{"formula": "zircon-type HfSiO₄ (101) with a CsCl-type NdCd (100) overlayer", "xc": "r2SCAN+rVV10 with HSE06 band edges", "remark": "this method failed a lab check: a barrier's change between two metals on one substrate; 4f levels left out", "electron barrier [eV]": 1.87, "hole barrier [eV]": 5.42}
{"formula": "rhombohedral MoS₂ (0001) deposited on tetragonal AgAlS₂ (101)", "xc": "r2SCAN+rVV10", "work of separation [J/m²]": 0.31, "shortest distance across [Å]": 2.70, "interface dipole [eV]": -0.29}
{"formula": "cubic NbC (100) deposited on cubic MgRh₂O₄ (100)", "xc": "r2SCAN+rVV10", "remark": "this method failed a lab check: work of separation", "work of separation [J/m²]": 3.25}
{"formula": "Rh (001) coating on HfO₂ (100) (polar orthorhombic hafnia structure)", "xc": "r2SCAN+rVV10", "spacing [Å]": 1.56}